First-principles data

Crystal	Symmetry	System	Theory	Average surface stress (fxx + fyy)/2 (positive in tension) [N/m]
ZnB2F8	C2/c, No. 15	(010) slab, top layer 2 F, then 2 B (out of B2F4), 4 F (out of B2F4), 2 F and Zn	r²SCAN+rVV10	0.1
Fe7Zn	I4/mmm	(101) surface, ending in half a plane of Zn over Fe	r²SCAN	1.8
FeB-type YCu	Pnma	(001) surface, ending in YCu over YCu	r²SCAN	1.3
ZnNi2La2	Immm, No. 71	(101) slab, top layer half a plane of Zn, then La	r²SCAN	1.4
Cs3LaN18	P-1, No. 2	(001) slab, top layer N, then N and CsN	r²SCAN	0.0
In6SbO12	R-3, No. 148	(14-50) slab, top layer 2 O, then In6SbO8	r²SCAN	1.5
orthorhombic BaSi2	Pnma	(100) surface, ending in Ba over Si	r²SCAN	0.6
GaZr6C4	Cmcm, No. 63	(010) slab, top layer 2 Zr, then Ga	r²SCAN	-0.1
AgYTe2	P-42_1m, No. 113	(001) slab, top layer 2 Te, then Y	r²SCAN+rVV10	1.1
LuIr3B2	P6/mmm	(0001) surface, ending in half a plane of LuB2 over 3 Ir	r²SCAN	-2.1
Al3NiY10	P6_3/mmc, No. 194	(10-10) slab, top layer half a plane of Y, then Y	r²SCAN	1.1
Au2RhSc	P4/mmm, No. 123	(111) slab, top layer Au2RhSc, then Au2RhSc	r²SCAN	2.6
AuLa	Cmcm, No. 63	(110) slab, top layer La, then Au	r²SCAN	0.8
ZrBi	Cmcm	(010) surface, ending in Bi over 2 Bi	r²SCAN	2.1
Ga2PdSc	Cmcm, No. 63	(110) slab, top layer Sc, then Pd	r²SCAN	1.2
AuAsO4	C2/c, No. 15	(021) slab, top layer O, then half a plane of Au and As	r²SCAN	0.1
Bi2La5O12	C2/m, No. 12	(001) slab, top layer half a plane of Bi, then 2 O	r²SCAN	4.0
HfS3	P2_1/m, No. 11	(10-1) slab, top layer half a plane of S, then Hf, half a plane of S and S	r²SCAN+rVV10	0.2
SnGa4Sb2Se	I-42m, No. 121	(101) slab, top layer half a plane of Sn, then Ga	r²SCAN+rVV10	1.0
WSb2O6	P-1, No. 2	(100) slab, top layer Sb, then O and O	r²SCAN	0.1
NbO2	C2/m, No. 12	(20-1) slab, top layer NbO, then O	r²SCAN	-0.8
GaLaN	R-3m, No. 166	(01-12) slab, top layer La, then Ga	r²SCAN	0.8
CsCl-type ZnAg	-	(110) slab, top layer ZnAg, then ZnAg	r²SCAN	2.0
perovskite SrIrO3	Pnma	(010) surface, ending in half a plane of Ir over O	r²SCAN	-1.0
Ti5TaC5	C2/m	(001) surface, ending in half a plane of Ti over TiC	r²SCAN	0.8
half-Heusler MgPdSb	F-43m	(100) surface, ending in half a plane of Pd over MgSb	r²SCAN	0.5
TaMnBa2O6	I4/mmm, No. 139	(001) slab, top layer half a plane of Ba, then O	r²SCAN+U	-0.2
YScIr2	P4/mmm	(100) surface, ending in half a plane of Ir over YSc	r²SCAN	0.4
alpha-MoB2	P6/mmm, No. 191	(10-10) slab, top layer half a plane of Mo, then B	r²SCAN	3.6
B19 AuTi	-	(001) slab, top layer Au, then Ti	r²SCAN	0.0
ZrP2S8	P-4n2, No. 118	(001) slab, top layer S, then half a plane of S, P and S	r²SCAN+rVV10	-0.1
La6SiP2Se3	C2/m, No. 12	(11-2) slab, top layer La6SiP2Se3, then La6SiP2Se3	r²SCAN+rVV10	1.0